Simulation summary

According to GGA-PBEsol, Mg5Pd4Pt (P4/mmm, #123) (strained +1.12% in shear between [100] and [001]) (remark: doubtful) has a mean density of states in a window of roughly ±0.2 eV centred on E_F of 0.253 states/eV per atom. According to optPBE-vdW, Ba2WInO6 (Fm-3m, #225) has a bulk modulus of 144 GPa. At the LDA level, Au2InSn (R3m) (remark: doubtful) shows a mean density of states in a window of roughly ±0.4 eV centred on E_F of 0.382 states/eV per atom. According to GGA-PBEsol, IrPTe (Pmn21, #31) has a bulk modulus of 164 GPa. According to r²SCAN, RbPtO6I (P312, #149) has a bulk modulus of 60 GPa. At the r²SCAN level, PbS2O8 (C2/m, #12) (remark: doubtful) shows a m_h* (harmonic average over directions) of 4.590 m0. According to SevenNet-l3i5 (machine-learned potential), Cu4STe3 (P4mm) (remark: doubtful: it includes the strain energy of another functional's geometry) has a formation enthalpy of -0.07 eV per atom. At the HSE03 level, WNi4Al (F-43m) (on the lattice of WMn4Al) shows a mean density of states in a window of roughly ±0.2 eV centred on E_F of 0.636 states/eV per atom and a spin polarization near the Fermi level of -29.21 %. According to r²SCAN, AgRu7 (Fm-3m, #225) has a theoretical density of 12.13 g/cc, a mean nearest-neighbor separation of 2.702 Å, a length of lattice vector a of 7.643 Å and an average distance from the Ru site to its 12 nearest neighbors of 2.702 Å. At the MACE-MPA-0 (machine-learned potential) level, PbHgSe2 (C2/m, #12) shows a formation enthalpy of -0.30 eV per atom. At the r²SCAN level, Mg3S2Se (P-4m2, #115) shows a mean atomic volume of 23.7 A^3/atom. According to HSE, MgYRh2Sn2 (P-3m1, #164) has a formation enthalpy of -0.83 eV per atom.